Calculations on a (100)-oriented surface of hafnium nitride Hf<sub>4</sub>N<sub>3</sub> (#139) (9.1 Å thick layer) with PET-OMat-S (machine-learned potential) yield a surface energy per unit area of 1.60 J/m^2.

Calculations on the (11-20) surface of Cs3HBr2 (P-6m2) (9.8 Å film) with PBE yield a surface energy per unit area of 0.13 J/m^2.

With PET-OMat-S (machine-learned potential), we obtain for a (11-20)-oriented surface of WC-type ZrS (8.6 Å thick layer) a surface energy per unit area of 1.35 J/m^2.

With RPBE, we obtain for a (100)-oriented surface of BiCuSeO (#129) (5.9 Å thick layer) (remark: doubtful: it includes the strain energy of another functional's geometry) a surface energy per unit area of 0.32 J/m^2.

With PET-OMAD-S+D3(BJ) (machine-learned potential), we obtain for a (100)-oriented surface of Cd<sub>3</sub>Hg<sub>2</sub>SeTe<sub>4</sub> (#119) (9.3 Å thick layer) a surface energy per unit area of 0.43 J/m^2.

Calculations on a (010)-oriented surface of platinum palladium silicide PtPdSi<sub>2</sub> (#11) (5.3 Å thick layer) with SevenNet-l3i5 (machine-learned potential) yield a surface energy per unit area of 1.27 J/m^2.

With LDA, we obtain for the (110) surface of zinc-blende ZnSe (F-43m) (5.9 Å film) a surface energy per unit area of 0.56 J/m^2. Experiment gives the (110) surface of ZnSe (F-43m) a surface energy of 0.6 J/m² ((110) face, fracture energy, fracture experiments).

With r2SCAN, we obtain for a (100)-oriented surface of yttrium silver telluride YAgTe<sub>2</sub> (#113) (6.9 Å thick layer) (remark: doubtful: it includes the strain energy of another functional's geometry) a surface energy per unit area of 0.38 J/m^2.

Calculations on a (110)-oriented surface of zinc-blende ZnO (4.9 Å thick layer) with PBE yield a surface energy per unit area of 0.91 J/m^2.

Calculations on a (110)-oriented surface of beta-cristobalite SiO<sub>2</sub> (#122) (10.6 Å thick layer) with r2SCAN+D4 (remark: doubtful: it includes the strain energy of another functional's geometry) yield a surface energy per unit area of 2.26 J/m^2. In the lab, SiO2 (phase not stated) shows a mean surface energy of 0.307 J/m² (silica).

Calculations on a (100)-oriented surface of tantalum tungsten nitride TaWN<sub>2</sub> (#44) (4.4 Å thick layer) with PBE yield a surface energy per unit area of 2.55 J/m^2.

Calculations on a (10-10)-oriented surface of zirconium tantalum carbide ZrTa<sub>2</sub>C<sub>3</sub> (#164) (5.5 Å thick layer) with PBE (remark: doubtful: it includes the strain energy of another functional's geometry) yield a surface energy per unit area of 3.65 J/m^2.

With PET-OMat-S (machine-learned potential), we obtain for a (11-20)-oriented surface of CaGaGeH (#156) (10.4 Å thick layer) a surface energy per unit area of 0.72 J/m^2.

Calculations on the (110) surface of B2 RuAl (Pm-3m) (12.5 Å film) with PBE (remark: doubtful: it includes the strain energy of another functional's geometry) yield a surface energy per unit area of 2.18 J/m^2.

With PET-MAD-S 1.6+D3(BJ) (machine-learned potential), we obtain for a (10-10)-oriented surface of indium aluminum oxide InAlO<sub>3</sub> (#194) (8.5 Å thick layer) a surface energy per unit area of 1.35 J/m^2.

With PBE, we obtain for a (101)-oriented surface of ordered Al<sub>0.5</sub>In<sub>0.5</sub> (#123) (5.1 Å thick layer) a surface energy per unit area of 0.44 J/m^2.